First-principles data

Q: What does ωB97M-V//ωB97X-D3(BJ) give for the gas-phase dissociation MoO2Cl(NH2) → MoO2Cl + NH2 (remark: not checked against measurements)?
A: The BDE at 0 K is 3.85 eV.